compound; case; functional; remark; energy position of peak 5 of 5 in the O K-edge X-ray absorption near-edge structure [eV]
amorphous InGaZnO₄; O atom (neighbours Zn at 2.02 Å (which has 4 O), In at 2.13 Å (5 O), In at 2.14 Å (6 O), In at 2.27 Å (6 O)), no defects, quench #2, broadening = 1 eV, energy calibrated to expt. ZnO peak; r2SCAN with half a core hole; "such values missed their lab check; a learned potential made the glass"; 545.5